Calculated properties

According to DFT (PBEsol), a sheet of ZrS2 has an ionization energy of 6.4 eV.